Calculated properties

- orthorhombic Sc₂BaS₄ (Cmcm, no. 63), at T = 600 K: r²SCAN κ_L 1.6 W m-1 K-1, κ_lat without phonon-isotope scattering 1.6 W m-1 K-1, κ_lat (grain size 100 nm) 1.3 W m-1 K-1, phonon thermal diffusivity 0.88 mm²/s, volumetric heat capacity at constant volume 1.77 MJ/(m³ K), specific-heat-weighted anharmonic phonon linewidth in percent of frequency 4.6